We ran rev-vdW-DF2 on a single Ir adatom on monolayer WSe2 under 3% of biaxial tension (remark: the same calculation in r2SCAN+rVV10 missed its lab check on barriers) and found that its E_d (hopping, easiest direction) is 1.290 eV.
We ran rev-vdW-DF2 on an isolated Ti adatom on fully H-terminated diamond(111), one H per top C atom (remark: the same calculation in r2SCAN+rVV10 missed its lab check on barriers; a barrier under about 0.01 eV isn't resolved) and found that its E_d (hopping, easiest direction) is 0.005 eV.
We ran r2SCAN+rVV10 on a single Zn atom adsorbed on Si(111) with a monolayer of F (one atop each top-layer Si atom) (remark: this method missed its lab check on barriers; an idealized termination) and found that its E_d (hopping, easiest direction) is 0.014 eV.
When a lone W adatom on the Pd-alloyed Mo(110) surface, with Pd in 25% of top-layer sites is calculated with GGA-PBEsol (remark: not checked against measurements; the added element's arrangement is assumed), the E_d (hopping, easiest direction) is 1.315 eV and the E_a for exchange with a surface atom is 0.925 eV.
When an iridium adatom on vanadium (110) is calculated with GGA-PBEsol (remark: the same calculation in r2SCAN+rVV10 missed its lab check on barriers), the E_d (hopping, easiest direction) is 0.480 eV.
When one adsorbed O atom on an Pt(100) substrate is calculated with RPBE (remark: the same calculation in r2SCAN+rVV10 missed its lab check on barriers), the E_d (hopping, easiest direction) is 0.331 eV.
We ran r2SCAN+rVV10 on a single Si adatom on monolayer h-BN (remark: this method missed its lab check on barriers) and found that its E_d (hopping, easiest direction) is 0.431 eV.
We ran rev-vdW-DF2 on a lone Al ad-atom directly on GaAs(110), with no layer in between (remark: the same calculation in r2SCAN+rVV10 missed its lab check on barriers) and found that its E_d (hopping, easiest direction) is 0.199 eV and its adatom migration barrier for hopping in the second most favourable direction is 0.598 eV.
We ran r2SCAN+rVV10 on one adsorbed Bi atom on an Ni(100) substrate (remark: this method missed its lab check on barriers) and found that its E_d (hopping, easiest direction) is 0.651 eV.
When one adsorbed Ti atom on an W(211) substrate is calculated with GGA-PBEsol (remark: the same calculation in r2SCAN+rVV10 missed its lab check on barriers), the E_d (hopping, easiest direction) is 0.545 eV, the adatom migration barrier for hopping in the second most favourable direction is 2.558 eV and the E_a for exchange with a surface atom is 2.108 eV.
When a single Zr adatom on Cu(111) is calculated with r2SCAN+rVV10 (remark: this method missed its lab check on barriers; functionals disagree on its spin), the E_d (hopping, easiest direction) is 0.012 eV.
We ran rev-vdW-DF2 on a single Al adatom on monolayer 1T-PtSe2 (remark: the same calculation in r2SCAN+rVV10 missed its lab check on barriers) and found that its E_d (hopping, easiest direction) is 0.297 eV.
When one adsorbed Bi atom on an Mg(0001) substrate is calculated with r2SCAN+rVV10 (remark: this method missed its lab check on barriers), the E_d (hopping, easiest direction) is 0.088 eV.
When a single Mo adatom on Ag(111) under 1.5% of biaxial compression is calculated with GGA-PBEsol (remark: not checked against measurements), the E_d (hopping, easiest direction) is 0.033 eV.
When an individual cobalt adatom on a two-monolayer pseudomorphic iridium film on Rh(111) is calculated with RPBE (remark: not checked against measurements; the added element's arrangement is assumed), the E_d (hopping, easiest direction) is 0.209 eV.
When an isolated Cu adatom on Au(111) under 1.5% biaxial compressive strain is calculated with GGA-PBEsol (remark: not checked against measurements), the E_d (hopping, easiest direction) is 0.124 eV.